{"compound": "Hf7SiO16", "space_group": "#1", "system": "B_i", "method": "SCAN", "volume that one added B atom takes up [Å³]": 18.7}
{"compound": "Li5As4", "space_group": "#12", "system": "B_i", "method": "DFT-r2SCAN", "volume that one added B atom takes up [Å³]": 14.7, "change of the cell's net moment with one B atom added [μB]": 0.00}
{"compound": "Sr2AuGe2", "space_group": "#12", "system": "B_i", "method": "DFT-r2SCAN", "volume that one added B atom takes up [Å³]": 24.8, "change of the cell's net moment with one B atom added [μB]": 0.00}
{"compound": "ZnBeGe2N4", "space_group": "#82", "system": "B_i", "method": "DFT-r2SCAN", "volume that one added B atom takes up [Å³]": 12.7, "change of the cell's net moment with one B atom added [μB]": 1}